First-principles data

| crystal | system | method | remark | defect-induced Δ(E_band − EF) in cation plane 1 [eV] |
|---|---|---|---|---|
| (001)-oriented polar orthorhombic Hf₀.₅Zr₀.₅O₂ (space group Pca2_1) between short-circuited oxygen-terminated RuO₂(100) electrodes | 8 cation planes thick, ordered alloy, rutile RuO2 strained to fit the film, abrupt single-domain model, polarization counted from cubic fluorite, polarized from bottom to top, with one O moved from the film's outermost layer into the electrode at the top interface, one per 79 Å², neutral cell, planes counted from the interface that the polarization points away from | r2SCAN+rVV10 | not checked against measurements; the film became distorted at an interface | -0.08 |